compound; symmetry; functional; result
Br5 In2 Rb1 Zn1; I4/mcm; r2SCAN+rVV10; "closest Zn–Br contact distance 2.41 Å; closest In–Br contact distance 3.23 Å; closest Rb–Br contact distance 3.55 Å"
Fe6 Pt1 Rh1; P4/mmm; DFT-r2SCAN; "closest Fe–Rh contact distance 2.53 Å; first-neighbor distance r(Fe–Fe) 2.55 Å; closest Fe–Pt contact distance 2.57 Å"